When MgCd2ZnAs4 in P21 is calculated with r2SCAN, the net magnetization is 0.00 μ_B/atom. We ran r2SCAN with independent particles and HSE06's gap on Rb3MgTiBr9 in P6322 and found that its Abbe number is 6.7, its polarization anisotropy of the absorption onset is 0.01 eV, its high-frequency dielectric constant ε∞ in the independent-particle approximation is 3.61, its theoretical maximum solar cell efficiency for a film 500 nm thick is 5.3 % and its linear absorption coefficient at a wavelength of 589 nm is 0.00 per μm. When W2Si3As3Se4 in P-6 is calculated with HSE06, the calculated direct band gap is 1.46 eV. We ran r2SCAN on Pb4Hf3TiO12 in Pm and found that its net magnetization is 0.00 μ_B/atom. When spinel Mg2GeO4 (temperature: 300) is calculated with r2SCAN, the maximum directional lattice thermal conductivity at 300 K from the Boltzmann transport equation with r2SCAN is 34.28 W/(m K), the isotropic average of the lattice thermal conductivity tensor at 300 K without isotopic disorder (phonon Boltzmann equation, r2SCAN meta-GGA) is 35.86 W/(m K), the four-phonon (4ph) share of scattering among the phonons responsible for heat transport at 300 K from the Peierls–Boltzmann equation in r2SCAN is 2.5 %, the mean free path above which phonons carry half of the heat at 300 K (Boltzmann transport, r²SCAN) is 119.1 nm, the κL along a at 300 K (BTE, r2SCAN) is 34.28 W/(m K) and the κL along b at 300 K (r2SCAN, phonon BTE) is 34.28 W/(m K). When ZnGaGeN3 in P21 is calculated with r2SCAN, the bulk elastic modulus is 190 GPa. When Ag3GeSi4P7 in R3m (temperature: 300) is calculated with Boltzmann equation in PET-MAD, on a structure that the potential relaxed and DFT didn't, the average κL at 300 K (MLIP, BTE) is 2.71 W/(m K), the BTE-calculated κ_latt in the direction of easiest heat flow at 300 K (ML interatomic potential) is 2.89 W/(m K), the smallest eigenvalue of κ_lat (ML potential, phonon BTE, T = 300 K) is 2.63 W/(m K), the lattice thermal conductivity anisotropy ratio κ_max/κ_min at 300 K (BTE, machine-learned potential) is 1.10, the average isotopically pure lattice thermal conductivity at 300 K (BTE, machine-learning potential) is 2.74 W/(m K) and the average phonon linewidth as a percentage of frequency at 300 K from a BTE calculation with a machine learning potential (MLP) is 1.82 %. When Al7Te10 in R32 is calculated with r2SCAN+rVV10, the formation enthalpy is -0.52 eV atom⁻¹.